Gd3BiMo6O24 in P1, #1 | DFT-r2SCAN | density: 5.76 g/cm³ | signed distance to the hull of all other phases (positive above): 0 meV per atom | E_coh per atom: 5.92 eV per atom
Cs2SnAs2Se6 in P-3, #147 | vdW-DF3-opt2 | calculated energy gap: 0.47 eV
A15 Nb3Pt(210) | DFT-PBEsol | surface energy γ: 2.73 J/m²
NiTi2O5(110) in Cmcm, #63 | DFT-r2SCAN | surface energy γ: 0.78 J/m²
K2Nb3F9 in C2/m | DFT-r2SCAN | electronic part of the relative permittivity at the r²SCAN level: 2.69
LiNiIrF6 in P4_2nm, #102 | r2SCAN+U | largest site-resolved magnetic moment: 1.75 μB | saturation magnetisation μ_0M_s: 0.00 T | FM stabilisation energy against the most favourable competing order: -1 meV per magnetic atom
Tb2Ir2Cu in Immm, #71 | DFT-r2SCAN | average volume per atom: 19.5 A^3/atom
K3MnV2O8(201) in C2/m, #12, on: anion | r2SCAN+U | ΔE_H* (anion site): -1.05 eV
PrNiGe3(111) in Cmmm, #65, no spin | DFT-r2SCAN | WF: 3.72 eV
alpha-GaN, chromium substituting for gallium | r2SCAN, against HSE06's band edges | donor transition level below the conduction band minimum: 0.83 eV | deepest defect transition level, from the nearer of the VBM and CBM: 0.83 eV
IrAl2(210) in Pnma, #62 | DFT-r2SCAN | WF: 4.64 eV
1T-HfS2 in P-3m1, Ta on Hf's site | the study of a defect in HSE06 (with r2SCAN+rVV10's lattice and size correction) | donor ionisation energy EC − ED calculated with HSE06: 0.39 eV | defect acceptor charge transition level (CTL) relative to EV from the HSE06 hybrid functional: 1.72 eV | HSE06 depth of the defect's deepest level from the nearer band edge: 0.39 eV
Mo3C2 in R-3c, #167, argon interstitial defect | DFT-r2SCAN | change in cell volume induced by one extra argon atom: 15.3 Å3 | M_tot(host cell + one Ar atom) − M_tot(host cell): 0.00 μB
ScHf2Sb(010) in Cmcm, #63 | DFT-r2SCAN (remark: on (010), O next to Sc, H to Sb and Sc) | H2O dissociation barrier relative to the adsorbed molecule at the r2SCAN level: 0.87 eV | r2SCAN transition-state energy for H2O dissociation: -0.039 eV
Ag7CuB24O40 in P1 | r2SCANh | formation energy: -2.21 eV per atom
Ca2NiO3Cl in P4/nmm, #129 | r2SCAN+U+rVV10 | G: 48 GPa | E-modulus: 118 GPa
Cu8HgBe15Ga8Te32 in P-4 | HSEsol | formation energy: -0.43 eV per atom
alpha-Cu(IO3)2(100) | r2SCAN+U+rVV10 | surface energy γ: 0.62 J/m²
Li2BaBi2 in I4/mmm | DFT-r2SCAN | formation energy: -0.82 eV per atom
Bi(SO4)F3 in P2_12_12_1, #19 | HSE06+D3 | net magnetic moment μ: 0.00 μ_B/atom
Ag6ZnGa in P4/mmm, (112) surface | DFT-r2SCAN | adsorption energy of the undissociated O2 molecule with the r²SCAN meta-GGA: -0.96 eV
Zn8Ge7SiTe8O48 in P312, #149 | r2SCANh | average volume per atom: 10.6 A^3/atom
ZnGa in Cmcm, #63 | DFT-r2SCAN | average volume per atom: 16.0 A^3/atom
CsCl-type CoSi in Pm-3m, (211) surface | DFT-r2SCAN | WF: 4.87 eV; vs measured: CoSi (P213): work function 4.87 eV (polycrystal)
GdAlO3 perovskite in Pnma, #62, ion: O, by: vacancy, directions: 3 | r2SCAN (on a learned potential's structures, which DFT didn't relax again where its forces were small, with any size correction from that potential's own relaxations) (remark: here with no correction for the supercell's size) | 3D percolation barrier for vacancy-mediated O migration: 0.62 eV
In3AlSb4 in P-43m | r2SCAN+rVV10 | bulk modulus B: 49 GPa
NdMn4Si2 in Cmmm, #65 | DFT-r2SCAN | formation energy: -0.42 eV per atom
Ti3SnO8 in Immm | r2SCAN, without spin-orbit coupling, over all directions | electron effective mass: 1.06 m₀
LiAg7Rh8S16 in Cm | r2SCANh | calculated E_gap with SO coupling: 1.55 eV | density: 5.66 g/cm³ | signed distance to the hull of all other phases (positive above): 20 meV per atom
TiSnSe3 in Pnma, (001) surface | r2SCAN+rVV10 | ionization potential: 5.03 eV
Cr5Si(10-11) in P-3m1, #164, no spin | DFT-PBEsol | surface energy γ: 3.50 J/m²
Pb7ZnTi8O24 in Pm, #6 | B3LYP | net magnetic moment μ: 0.00 μ_B/atom